Simulation summary

Gallium incorporated on the platinum sublattice (Ga(Pt)) in Al₃Pt₂ (P3̄m1) (sublattice concentration 1/18) was studied in r2SCAN+SOC (remark: doubtful: it includes the strain energy of another functional's geometry), where its substitutional energy equals 2.72 eV.

Within SevenNet-0 (machine-learned potential), tin incorporated on the indium sublattice (Sn(In)) in In₃Au₃Sb (R3̄) (sublattice concentration 1/12) is found to have a substitutional energy of 0.12 eV.